Calculated properties

monoclinic CoFeSi2O6 (P21/c, no. 14) by r2SCAN+U => E_form -2.43 eV per atom